Computed values

We ran r²SCAN+rVV10 on a surface Co atom (bonded to 9 Co, and to C and Ga of the adsorbate; 0.2 Å above the adsorbate-free surface's top heavy atom) beside intact adsorbed GaMe3 on adsorbate-free Co(0001) (at a coverage of 1.19/nm²) (remark: at best metastable, as a reacted form is lower) and found that its shortest bond length Co-Co is 2.48 Å, its longest bond length Co-Co is 2.53 Å, its bond length Co-C (to the adsorbate) is 2.34 Å and its bond length Co-Ga (to the adsorbate) is 2.57 Å.